Computed values

We ran r²SCAN+rVV10 on AgGaSe2(101) on a MgGeAs2(101) substrate, fit 2 (remark: this method missed its lab check) and found that its VBO (AgGaSe2 relative to MgGeAs2) is -0.10 eV and its CBO (AgGaSe2 relative to MgGeAs2) is -0.50 eV.
When Cu2HgSiS4(010) on a GeSb2Te4(0001) substrate is calculated with r²SCAN+rVV10 with HSE06 band edges, the VBO (Cu2HgSiS4 relative to GeSb2Te4) is -1.24 eV.
We ran r²SCAN+rVV10 with HSE06 band edges on Ge2Sb2Te5(0001) on a cubic CdS(111)A substrate and found that its VBO (Ge2Sb2Te5 relative to CdS) is 0.89 eV and its CBO (Ge2Sb2Te5 relative to CdS) is -0.88 eV.
When hexagonal GaN(10-10) on a SrO2(001) substrate is calculated with r²SCAN+rVV10 with HSE06 band edges, the VBO (GaN relative to SrO2) is 1.13 eV and the CBO (GaN relative to SrO2) is -0.37 eV.
When Ca3BiN(110) on a zinc-blende BN(110) substrate is calculated with r²SCAN+rVV10 with HSE06 band edges, the VBO (Ca3BiN relative to BN) is 4.33 eV and the CBO (Ca3BiN relative to BN) is -0.75 eV.
We ran r²SCAN+rVV10 with HSE06 band edges on CaH2(100) on an YN(100) substrate and found that its VBO (CaH2 relative to YN) is -1.03 eV and its CBO (CaH2 relative to YN) is 2.03 eV.
When t-ZrO2(100) on an Y2O3(110) substrate is calculated with r²SCAN+rVV10 with HSE06 band edges, the VBO (ZrO2 relative to Y2O3) is 0.29 eV and the CBO (ZrO2 relative to Y2O3) is 0.30 eV.
We ran r²SCAN+rVV10 with HSE06 band edges on Pnma LaAsTe(100) on Cmc21 Bi2GeO5(110) and found that its VBO (LaAsTe relative to Bi2GeO5) is 2.89 eV.
When SiC(110) (F-43m) on a Ga2Se3(010) substrate is calculated with r²SCAN+rVV10 with HSE06 band edges, the VBO (SiC relative to Ga2Se3) is -0.32 eV and the CBO (SiC relative to Ga2Se3) is -0.15 eV.
We ran r²SCAN+rVV10 with HSE06 band edges on Fd-3m Y2Ti2O7(110) on Fm-3m GeTe(110) and found that its VBO (Y2Ti2O7 relative to GeTe) is -3.79 eV and its CBO (Y2Ti2O7 relative to GeTe) is 0.43 eV.
We ran r²SCAN+rVV10 with HSE06 band edges on Cmcm MgTi2O5(001) on F-43m BN(110) and found that its VBO (MgTi2O5 relative to BN) is -1.93 eV and its CBO (MgTi2O5 relative to BN) is -3.28 eV.
When HfS2(0001) on an InGaP2(100) [zincblende (110)] substrate is calculated with r²SCAN+rVV10 with HSE06 band edges, the VBO (HfS2 relative to InGaP2) is -1.29 eV and the CBO (HfS2 relative to InGaP2) is -1.22 eV.
When Pmn21 Cu2HgSiSe4(110) on P-1 HfZrO4(101) [baddeleyite (-101)] is calculated with r²SCAN+rVV10 with HSE06 band edges, the VBO (Cu2HgSiSe4 relative to HfZrO4) is 2.17 eV and the CBO (Cu2HgSiSe4 relative to HfZrO4) is -2.16 eV.
We ran r²SCAN+rVV10 with HSE06 band edges on SnO(001) on a GeSe(001) substrate and found that its VBO (SnO relative to GeSe) is 0.29 eV and its CBO (SnO relative to GeSe) is -0.80 eV.
When cubic CdSe(110) on a PbSe(110) substrate is calculated with r²SCAN+rVV10 with HSE06 band edges, the VBO (CdSe relative to PbSe) is -0.98 eV.
When t-ZrO2(001) on a rhombohedral GeTe(11-20) substrate is calculated with r²SCAN+rVV10 with HSE06 band edges, the VBO (ZrO2 relative to GeTe) is -4.30 eV and the CBO (ZrO2 relative to GeTe) is 0.69 eV.